Simulation summary

When C2Hf3N2Zr3 (R-3, no. 148) (superlattice with a 2 + 2 repeat) is calculated with PET-OMat-S (machine-learned potential), the isotropic shear modulus μ (Hill approximation) is 102.9 GPa, the Young's modulus E in the Hill approximation is 260.6 GPa, the elastic constant C11 is 322.5 GPa, the elastic constant C12 is 121.0 GPa, the elastic constant C13 is 111.2 GPa and the elastic constant C33 is 338.4 GPa.
We ran DFT (PBEsol) on Cu3SeTe (Pmm2, no. 25) (superlattice with a 3 + 3 repeat) and found that its atomic volume is 17.4 A^3/atom.